When La₂NiGa₁₀ (I4/mmm) (+1% biaxial strain in the (100) plane) is calculated with DFT-PBEsol, the mean density of states in a window of roughly ±0.4 eV centred on EF is 0.278 states/eV per atom and the mean in-plane stress σ∥ (positive = tensile) is 1.020 GPa.

We ran DFT-r2SCAN on AmBi (R-3m) and found that its mean density of states in a window of roughly ±0.4 eV centred on EF is 1.934 states/eV per atom and its largest on-site spin moment is 6.594 μ_B.

We ran DFT-r2SCAN on Ta₁₂IrRh₃ (Fm3̄) and found that its mean density of states in a window of roughly ±0.4 eV centred on EF is 0.561 states/eV per atom.

We ran vdW-DF-C09 on Ir₄Mn (C2/m) (at 2 GPa) and found that its mean density of states in a window of roughly ±0.4 eV centred on EF is 0.944 states/eV per atom and its largest on-site spin moment is 2.025 μ_B.

We ran DFT-r2SCAN on Ce₂PdIn₈ (P4/mmm) (-3% uniaxial strain along [100]) and found that its mean density of states in a window of roughly ±0.4 eV centred on EF is 0.837 states/eV per atom, its spin polarisation of the electronic states near the Fermi level is 48.99 % and its largest on-site spin moment is 0.867 μ_B.

We ran WC on Y6In3O2 (I4/mmm) (+2.4% biaxial strain in the (001) plane) and found that its mean density of states in a window of roughly ±0.4 eV centred on EF is 0.527 states/eV per atom.

We ran r2SCAN-L on Ni₃AgCu₄In₄ (P3m1) and found that its mean density of states in a window of roughly ±0.4 eV centred on EF is 0.448 states/eV per atom.

We ran DFT-PBEsol on MoFe₃B₄ (Cc) and found that its mean density of states in a window of roughly ±0.4 eV centred on EF is 0.765 states/eV per atom, its spin polarisation of the electronic states near the Fermi level is -26.66 %, its largest on-site spin moment is 1.378 μ_B and its relative energy vs. Pm ordering is 29.68 meV atom⁻¹.

When Sc₃Ti₅C₈ (R3̄m) is calculated with DFT-PBEsol, the mean density of states in a window of roughly ±0.4 eV centred on EF is 0.362 states/eV per atom.

When PdFeOTe (Pmmn) (spins parallel) is calculated with PBEsol+SOC, the mean density of states in a window of roughly ±0.4 eV centred on EF is 0.741 states/eV per atom, the largest on-site spin moment is 2.828 μ_B and the magnitude of the largest atomic orbital magnetic moment is 0.074 μ_B.

We ran OFR2 on Y₇In₂Se₃ (C2/m) and found that its mean density of states in a window of roughly ±0.4 eV centred on EF is 0.839 states/eV per atom.

When MnFeCo₄Ga₂ (R3̄m) (R-3m order with 100% unlike pairs) is calculated with DFT-r2SCAN, the mean density of states in a window of roughly ±0.4 eV centred on EF is 0.640 states/eV per atom, the spin polarisation of the electronic states near the Fermi level is -20.84 % and the largest on-site spin moment is 3.133 μ_B.